DFT results

[r²SCAN on r²SCAN+rVV10 geometries] uncovered (111) face of iridium, surface Ir atom (bonded to 9 Ir, and to N of the adsorbate; 0.1 Å above the adsorbate-free surface's top heavy atom; one of 2 alike) beside reacted SiH(NMe2)3 (split into C6H18N3Si (on Ir) and H (on Ir)), at a coverage of 0.98/nm² (remark: other products may be lower): ground-state Bader charge of Ir = 0.07 e, Ir Bader charge (core-hole state, incl. hole charge) = -0.09 e